First-principles data

Crystal  Space group  Case  Theory  Result  experiment
KCu4S3  P4/mmm, #123  -1% biaxial strain in the (001) plane  DFT (r2SCAN)  a 3.812 Å; cell parameter along the c axis 9.438 Å; crystal density 4.715 g cm⁻³; mean nearest-neighbor separation 2.438 Å; shortest Cu–neighbor distance in the first coordination shell 2.292 Å; longest Cu–neighbour distance in the first coordination sphere 3.028 Å  unstrained KCu4S3 (KCu4S3 type, P4/mmm): a = 3.899, c = 9.262 Å; unstrained KCu4S3 (tetragonal, P4/mmm): density = 4.565 g/cm³ (X-ray density)
BaPd2Ga  R-3m, #166  -0.5% biaxial strain in the (0001) plane  DFT (r2SCAN)  a 4.399 Å; crystal density 7.413 g cm⁻³; mean nearest-neighbor separation 2.772 Å; longest Ba–neighbour distance in the first coordination sphere 3.785 Å; perpendicular strain ε_⊥ along the (0001) normal 0.378 %  -
Ca3YPt4  I4/mmm, #139  +0.75% uniaxial strain along [001]  DFT (r2SCAN)  a 4.898 Å; cell parameter along the c axis 13.98 Å; crystal density 9.796 g cm⁻³; mean nearest-neighbor separation 2.983 Å; shortest Ca–neighbor distance in the first coordination shell 2.968 Å; longest Ca–neighbour distance in the first coordination sphere 3.535 Å  -
TiNbMoAl2  P-1, #2  -  DFT (r2SCAN)  a 5.293 Å; lattice parameter b 5.299 Å; cell parameter along the c axis 6.906 Å; crystal density 5.987 g cm⁻³; mean nearest-neighbor separation 2.657 Å; shortest Al–neighbor distance in the first coordination shell 2.617 Å  -